When yttrium palladium phosphide (YPd6P4) (P-6m2, no. 187) is calculated with DFT (r2SCAN), the ε_2 at 3 eV excluding the intraband (Drude) term is 11 and the ε_2 at 5 eV excluding the intraband (Drude) term is 8.1.

We ran DFT (r2SCAN) on intermetallic TaNb2Ga2 (P4/mbm, no. 127) and found that its free-carrier plasma frequency is 3.71 eV, its Fermi-surface rms average of v_F is 5.01 ×10⁵ m/s, its ρ_0λ product is 18.9 ×10⁻¹⁶ Ω m², its ħω_p,min is 3.00 eV, its plasma frequency along the direction where it is highest is 4.83 eV and its ρλ product along the best axis is 11.2 ×10⁻¹⁶ Ω m².

We ran DFT (r2SCAN) on intermetallic VCo3Pt12 (P4/mmm, no. 123) and found that its ⟨q_Bader⟩(V) is 1.43 e, its ⟨q_Bader⟩(Co) is 0.78 e and its ⟨q_Bader⟩(Pt) is -0.31 e.

When thallium magnesium manganese oxide (TlMg4Mn6O15) (R32, no. 155) is calculated with r2SCAN+U, the net μ_spin (SOC) is 21.00 μB per formula unit.

When intermetallic FeCo2 (P4/mmm, no. 123) is calculated with DFT (r2SCAN), the elastic stiffness C11 is 300 GPa, the elastic stiffness C12 is 150 GPa, the elastic stiffness C13 is 150 GPa, the elastic stiffness C33 is 301 GPa, the elastic stiffness C44 is 152 GPa and the elastic stiffness C66 is 151 GPa.

We ran DFT (r2SCAN) on intermetallic Ca3Au3In (C2/m, no. 12) and found that its electronic density of states N(E_F) with SO coupling is 0.51 per eV per atom.

When intermetallic Sc2Pt3In (P-3m1, no. 164) is calculated with DFT (r2SCAN), the scandium 3d occupation number per atom is 1.8, the centroid of the occupied Sc 3d PDOS (E_F = 0) is -3.04 eV, the platinum 5d occupation number per atom is 9.0, the centroid of the occupied Pt 5d PDOS (E_F = 0) is -3.56 eV, the indium 5s occupation number per atom is 1.2 and the centroid of the occupied In 5s PDOS (E_F = 0) is -6.61 eV.

When ZrPt8Al2 (Immm) is calculated with DFT (r2SCAN), the average Bader volume of Zr is 11.2 Å3, the average Bader volume of Pt is 19.1 Å3 and the average Bader volume of Al is 4.8 Å3.